First-principles data

Formula, System, Method, Remark, Energy referenced to the polar state [meV per 4-atom cell]
"one monolayer of PbGeTe2 in the SnS structure type, oriented with Ge,Te above and Pb,Te below", "in a form with the polar displacement turned along the zigzag axis, on the polar form's lattice", r2SCAN meta-GGA, not checked against measurements, 123.08
"one monolayer of PbSnSe2 in the SnS structure type, oriented with Sn,Se above and Pb,Se below", "in a form with the polar displacement along the diagonal, on its own relaxed lattice", r2SCAN meta-GGA, not checked against measurements, 7.59
two-dimensional GeS monolayer with the SnS-type lattice, "at -2% strain along the armchair axis with the other axis held, in a form that is relaxed from a start with the two planes slid opposite ways, and the metals close together between the chalcogens, on the polar form's lattice", DFT (PBEsol), not checked against measurements, 124.85